{"compound": "AlN", "system": "H interstitial neighboring a vacancy on the N sublattice, charge +1, spin 1/2, about C1 symmetry, nucleus: Al with 4 N at 1.88 to 1.90 Å, 3.02 Å from the atom with the most spin", "method": "PBEsol on HSE06 geometries", "remark": "this charge is never the stable one", "²⁷Al C_Q [MHz]": -1.94, "local spin population from Voronoi analysis [electrons]": 0.007}
{"compound": "alpha-Al2O3", "system": "W interstitial, charge +1, spin 1/2, about Ci symmetry, nucleus: Al with 6 O at 1.79 to 2.22 Å and 1 W at 2.28 Å, 2.28 Å from the atom with the most spin, mean of 2 alike", "method": "DFT-HSE06", "²⁷Al C_Q [MHz]": -12.2, "asymmetry of the EFG tensor": 0.11, "local spin population from Voronoi analysis [electrons]": 0.006, "s-orbital spin population in the atom's PAW sphere [electrons]": -0.003, "spin-up minus spin-down p occupation in the atom's PAW sphere [electrons]": -0.001, "d-orbital spin population in the atom's PAW sphere [electrons]": 0.002}
{"compound": "orthorhombic HfO2", "space_group": "No. 29", "system": "substitutional Al on the Hf site, charge +1, spin 1, about C1 symmetry, nucleus: Al with 6 O at 1.92 to 2.02 Å, part of the defect, 1.96 Å from the atom with the most spin", "method": "DFT-HSE06", "remark": "a lower, rearranged state exists; the electron may be partly the host's own", "²⁷Al C_Q [MHz]": 6.35, "asymmetry of the EFG tensor": 0.48, "local spin population from Voronoi analysis [electrons]": -0.016, "s-orbital spin population in the atom's PAW sphere [electrons]": -0.005, "spin-up minus spin-down p occupation in the atom's PAW sphere [electrons]": -0.007, "d-orbital spin population in the atom's PAW sphere [electrons]": -0.003}
{"compound": "diamond cubic Si", "space_group": "Fd-3m", "system": "Al on Si's site next to interstitial Fe, charge +1, spin 2, about Cs symmetry, nucleus: Al with 4 Si at 2.37 to 2.51 Å and 1 Fe at 2.45 Å, part of the defect, 2.45 Å from the atom with the most spin", "method": "r2SCAN on HSE06 geometries", "²⁷Al C_Q [MHz]": -14.2, "local spin population from Voronoi analysis [electrons]": 0.095}
{"compound": "monoclinic InGaZnO4", "space_group": "No. 10", "system": "vacancy on the Zn sublattice neighboring substitutional Al on the Ga site, Ga and Zn ordered in rows, charge -1, spin 1/2, about C1 symmetry, nucleus: Al with 5 O at 1.81 to 1.99 Å, part of the defect, 3.98 Å from the atom with the most spin", "method": "PBEsol on HSE06 geometries", "remark": "this charge is never the stable one", "²⁷Al C_Q [MHz]": 1.84, "local spin population from Voronoi analysis [electrons]": 0.000}